DFT results

PbHgSe2 [P4/mmm, no. 123]
functional: HSE06
density of states within about 0.2 eV of the Fermi energy: 0.184 states/eV per atom
⟨vF⟩: 8.032 10⁵ m/s

In3Sn [P6_3/mmc, no. 194]
functional: PBEsol
remark: doubtful
density of states within about 0.2 eV of the Fermi energy: 0.467 states/eV per atom

FeTe3 [P2_1/m, no. 11]
functional: HSE06
density of states within about 0.2 eV of the Fermi energy: 0.305 states/eV per atom

V2CrFe [Fm-3m, no. 225], strained +4.5% in shear between [110] and [001]
functional: BEEF-vdW
density of states within about 0.2 eV of the Fermi energy: 0.503 states/eV per atom
⟨vF⟩: 2.585 10⁵ m/s
E_strained − E_unstrained: 6.004 meV atom⁻¹
shear stress component: 3.640 GPa